compound; system; method; remark; result
adsorbate-free Ir (111) facet; S atom (bonded to C) of intact adsorbed COS, coverage 0.98 per nm²; PBEsol ΔSCF on r2SCAN+rVV10 geometries; "not checked against measurements; at best metastable, as a reacted form is lower"; S 2p3/2 binding energy plus the adsorbate-free surface's work function minus the 2p3/2 binding energy of S bonded to C in gaseous COS -3.06 eV
α-cristobalite SiO₂(101) surface with 4.9 single silanol groups per nm²; "S atom (in a molecule with no bond to the surface; bonded to H and C; accepting an H bond from O) of intact adsorbed PhSH, coverage 0.61 per nm²"; HSE06 ΔSCF on r2SCAN+rVV10 geometries; not checked against measurements; core-level S 2p3/2 binding-energy shift (relative to S bonded to H and C in gaseous PhSH) -0.17 eV
pristine CoSi₂(111) terminated by a complete Si–Co–Si triple layer; S atom (bonded to C, and to Si of the surface) of intact adsorbed COS, coverage 0.91 per nm²; PBEsol ΔSCF on r2SCAN+rVV10 geometries; "not checked against measurements; at best metastable, as a reacted form is lower"; S 2p3/2 binding energy plus the adsorbate-free surface's work function minus the 2p3/2 binding energy of S bonded to C in gaseous COS -3.52 eV
pristine (001) facet of C54-type TiSi₂; S atom (bonded to H and C, and to Ti of the surface) of intact adsorbed MeSH, coverage 0.64 per nm²; r2SCAN ΔSCF on r2SCAN+rVV10 geometries; "not checked against measurements; the thin slab distorts; the surface is metastable, as it has a lower form"; "core-level S 2p3/2 binding-energy shift (relative to S bonded to H and C in gaseous MeSH, after adding the adsorbate-free surface's work function) -1.63 eV; initial-state part of the S 2p3/2 shift (relative to S bonded to H and C in gaseous MeSH, after adding the adsorbate-free surface's work function) 1.39 eV; final-state (screening) part of the S 2p3/2 shift (relative to S bonded to H and C in gaseous MeSH, after adding the adsorbate-free surface's work function) -3.02 eV"
bare Rh(111); "S atom (in C2H5S; bonded to C, and to 3 Rh of the surface) of reacted EtSH (split into C2H5S (on Rh) and H (on Rh)), coverage 1.01 per nm²"; RPBE ΔSCF on r2SCAN+rVV10 geometries; "not checked against measurements; other products may be lower"; core-level S 2p3/2 binding-energy shift (relative to S bonded to H and C in gaseous EtSH, after adding the adsorbate-free surface's work function) -1.27 eV
clean Si(100)-p(2×2) with buckled dimers; S atom (bonded to H and C, and to Si of the surface) of intact adsorbed BuSH, coverage 0.85 per nm²; PBEsol ΔSCF on r2SCAN+rVV10 geometries; not checked against measurements; core-level S 2p3/2 binding-energy shift (relative to S bonded to H and C in gaseous BuSH) 0.16 eV
adsorbate-free Ru (0001) facet; S atom (bonded to 3 Ru of the surface) of adsorbed atomic S, coverage 0.99 per nm²; PBEsol ΔSCF on r2SCAN+rVV10 geometries; not checked against measurements; S 2p3/2 BE shift from S with 2 bonded H neighbors in H₂S vapor (WF of the adsorbate-free surface added) -3.33 eV
adsorbate-free Mo (110) facet; S atom (bonded to H and C, and to 2 Mo of the surface) of intact adsorbed MeSH, coverage 0.89 per nm²; RPBE ΔSCF on r2SCAN+rVV10 geometries; "not checked against measurements; at best metastable, as a reacted form is lower"; core-level S 2p3/2 binding-energy shift (relative to S bonded to H and C in gaseous MeSH, after adding the adsorbate-free surface's work function) -0.91 eV
β-Si₃N₄(0001) surface with 6.0 NH₂ and 6.0 NH groups per nm²; "S atom (bonded to N of the surface; accepting 2 H bonds from N) of adsorbed atomic S, coverage 0.67 per nm²"; PBEsol ΔSCF on r2SCAN+rVV10 geometries; "not checked against measurements; at best metastable, as a reacted form is lower"; S 2p3/2 BE shift from S with 2 bonded H neighbors in H₂S vapor -4.97 eV
adsorbate-free Cu (111) facet; "S atom (in OS; bonded to O, and to 2 Cu of the surface) of reacted SOCl2 (split into OS (on Cu) and 2 × Cl (on Cu)), coverage 1.14 per nm²"; r2SCAN ΔSCF on r2SCAN+rVV10 geometries; "not checked against measurements; other products may be lower"; "vacuum-referenced S 2p3/2 BE shift (WF of the adsorbate-free surface added) from S coordinated to O and 2 Cl in SOCl₂ vapor -7.35 eV; initial-state part of the S 2p3/2 shift (relative to S bonded to O and 2 Cl in gaseous SOCl2, after adding the adsorbate-free surface's work function) -3.43 eV; final-state (screening) part of the S 2p3/2 shift (relative to S bonded to O and 2 Cl in gaseous SOCl2, after adding the adsorbate-free surface's work function) -3.92 eV"
bare amorphous InGaZnO4; S atom (bonded to H and C, and to Ga of the surface) of intact adsorbed EtSH, coverage 0.86 per nm²; r2SCAN ΔSCF on r2SCAN+rVV10 geometries; "not checked against measurements; one small patch, and a learned potential made the glass; at best metastable, as a reacted form is lower"; "ΔBE(S 2p3/2) vs. S bonded to H and C in EtSH(g) 0.33 eV; initial-state part of the S 2p3/2 shift (relative to S bonded to H and C in gaseous EtSH) 2.02 eV; final-state (screening) part of the S 2p3/2 shift (relative to S bonded to H and C in gaseous EtSH) -1.69 eV"
am-Al₂O₃ with a surface OH concentration of 7.2 per nm²; "S atom (in CH3O3S; bonded to 3 O and C) of reacted MeSO3H (split into CH3O3S (on Al) and H (on O)), coverage 0.90 per nm²"; HSE06 ΔSCF on r2SCAN+rVV10 geometries; "not checked against measurements; one small patch, and a learned potential made the glass; the surface is metastable, as it has a lower form; other products may be lower"; ΔBE(S 2p3/2) vs. S bonded to 3 O and C in CH3SO3H(g) -0.90 eV
bare RuAl(110) surface; S atom (bonded to H and C, and to 2 Ru of the surface) of intact adsorbed MeSH, coverage 1.00 per nm²; PBEsol ΔSCF on r2SCAN+rVV10 geometries; "not checked against measurements; at best metastable, as a reacted form is lower"; core-level S 2p3/2 binding-energy shift (relative to S bonded to H and C in gaseous MeSH, after adding the adsorbate-free surface's work function) -0.51 eV
bare TiN(100) surface; S atom (bonded to 2 H, and to Ti of the surface) of intact adsorbed H2S, coverage 0.86 per nm²; RPBE ΔSCF on r2SCAN+rVV10 geometries; not checked against measurements; S 2p3/2 BE shift from S with 2 bonded H neighbors in H₂S vapor (WF of the adsorbate-free surface added) -3.05 eV
hydroxylated cubic bixbyite In₂O₃(111) (3.4 bridging OH/nm²); "S atom (in CH3O3S; bonded to 3 O and C) of the adsorbed product of the step OH* + MeSO3H → O3SMe* + H2O, coverage 0.56 per nm²"; HSE06 ΔSCF on r2SCAN+rVV10 geometries; "not checked against measurements; the product may have lower forms"; ΔBE(S 2p3/2) vs. S bonded to 3 O and C in CH3SO3H(g) -1.58 eV
surface-hydroxylated m-ZrO₂(1̄11) (4.5 OH_br/nm²); "S atom (in CH3O3S; bonded to 3 O and C) of the adsorbed product of the step OH* + MeSO3H → O3SMe* + H2O, coverage 0.75 per nm²"; HSE06 ΔSCF on r2SCAN+rVV10 geometries; "not checked against measurements; the product may have lower forms"; ΔBE(S 2p3/2) vs. S bonded to 3 O and C in CH3SO3H(g) -1.29 eV
(0001) face of hexagonal-phase La₂O₃ after hydroxylation, with OH at an areal density of 10.0 nm⁻²; "S atom (in C2H5S; bonded to C, and to 2 La of the surface; accepting an H bond from O) of the adsorbed product of the step OH* + EtSH → SEt* + H2O, coverage 0.83 per nm²"; PBEsol ΔSCF on r2SCAN+rVV10 geometries; "not checked against measurements; one of several forms of this termination; the surface is metastable, as it has a lower form; the product may have lower forms; a little less sure, as it converged slowly"; ΔBE(S 2p3/2) vs. S bonded to H and C in EtSH(g) -4.06 eV
bare Co(0001); S atom (bonded to H and C, and to 2 Co of the surface) of intact adsorbed MeSH, coverage 1.19 per nm²; r2SCAN ΔSCF on r2SCAN+rVV10 geometries; "not checked against measurements; at best metastable, as a reacted form is lower"; "core-level S 2p3/2 binding-energy shift (relative to S bonded to H and C in gaseous MeSH, after adding the adsorbate-free surface's work function) -0.47 eV; initial-state part of the S 2p3/2 shift (relative to S bonded to H and C in gaseous MeSH, after adding the adsorbate-free surface's work function) 3.02 eV; final-state (screening) part of the S 2p3/2 shift (relative to S bonded to H and C in gaseous MeSH, after adding the adsorbate-free surface's work function) -3.49 eV"
adsorbate-free Ta (110) facet; "S atom (in C2H5S; bonded to C, and to 4 Ta of the surface) of reacted EtSH (split into C2H5S (on Ta) and H (on Ta)), coverage 0.81 per nm²"; PBEsol ΔSCF on r2SCAN+rVV10 geometries; "not checked against measurements; other products may be lower"; core-level S 2p3/2 binding-energy shift (relative to S bonded to H and C in gaseous EtSH, after adding the adsorbate-free surface's work function) -1.19 eV
bare NiAl(110) surface; S atom (bonded to 2 C, and to Ni of the surface) of intact adsorbed thiophene, coverage 1.08 per nm²; PBEsol ΔSCF on r2SCAN+rVV10 geometries; not checked against measurements; core-level S 2p3/2 binding-energy shift (relative to S bonded to 2 C in gaseous thiophene, after adding the adsorbate-free surface's work function) -1.85 eV
adsorbate-free W (110) facet; S atom (bonded to 3 W of the surface) of reacted thiophene (split into C4H4 (on W) and S (on W)), coverage 0.88 per nm²; RPBE ΔSCF on r2SCAN+rVV10 geometries; "not checked against measurements; other products may be lower"; core-level S 2p3/2 binding-energy shift (relative to S bonded to 2 C in gaseous thiophene, after adding the adsorbate-free surface's work function) -3.39 eV
clean monoclinic HfO₂(1̄11) slab; "S atom (bonded to H and C, and to Hf of the surface; donating an H bond to O) of intact adsorbed EtSH, coverage 0.76 per nm²"; r2SCAN ΔSCF on r2SCAN+rVV10 geometries; "not checked against measurements; at best metastable, as a reacted form is lower"; "ΔBE(S 2p3/2) vs. S bonded to H and C in EtSH(g) -0.78 eV; initial-state part of the S 2p3/2 shift (relative to S bonded to H and C in gaseous EtSH) 0.92 eV; final-state (screening) part of the S 2p3/2 shift (relative to S bonded to H and C in gaseous EtSH) -1.70 eV"
bare NiSi(010), in the setting Pnma, whose b is the shortest axis; "S atom (in C2H5S; bonded to C, and to 2 Si of the surface) of reacted EtSH (split into C2H5S (on Si) and H (on Si)), coverage 0.89 per nm²"; RPBE ΔSCF on r2SCAN+rVV10 geometries; "not checked against measurements; the thin slab distorts; the surface is metastable, as it has a lower form; other products may be lower"; core-level S 2p3/2 binding-energy shift (relative to S bonded to H and C in gaseous EtSH, after adding the adsorbate-free surface's work function) -1.85 eV
OH-terminated anatase TiO₂(001) (4.7 terminal OH nm⁻²); "S atom (in C2H5S; bonded to C, and to Ti of the surface; accepting an H bond from O) of the adsorbed product of the step OH* + EtSH → SEt* + H2O, coverage 0.78 per nm²"; PBEsol ΔSCF on r2SCAN+rVV10 geometries; "not checked against measurements; the real surface's full reconstruction is left out; the product may have lower forms"; ΔBE(S 2p3/2) vs. S bonded to H and C in EtSH(g) -2.08 eV
hydroxylated β-Ga2O3(010), with 5.8 terminal OH and 5.8 bridging OH per nm²; "S atom (in C2H5S; bonded to C, and to Ga of the surface; accepting an H bond from O) of the adsorbed product of the step OH* + EtSH → SEt* + H2O, coverage 0.73 per nm²"; r2SCAN ΔSCF on r2SCAN+rVV10 geometries; "not checked against measurements; the product may have lower forms"; "ΔBE(S 2p3/2) vs. S bonded to H and C in EtSH(g) -2.35 eV; initial-state part of the S 2p3/2 shift (relative to S bonded to H and C in gaseous EtSH) -0.37 eV; final-state (screening) part of the S 2p3/2 shift (relative to S bonded to H and C in gaseous EtSH) -1.98 eV"